formula & system & method & remark & result \\
\hline
gas-phase dissociative electron attachment e⁻ + AlH(NHtBu) → Al(NHtBu) + H⁻ & - & CCSD(T)//ωB97X-D3(BJ) & not checked against measurements & thermochemical threshold energy at 0 K 1.04 eV \\
the reaction HCN* → CH* + N* on Ru(0001) precovered with 7.9 F per nm² & 1.02 nm² cell & rev-vdW-DF2 & this method missed its lab check on clean surfaces' barriers; the layer rearranges into a higher form than its reference, and a lower one may exist; the barrier may be too low, as DFT didn't follow the whole path; any barrier to entering the layer is left out & energy of the transition state relative to the gas-phase reactant -0.38 eV \\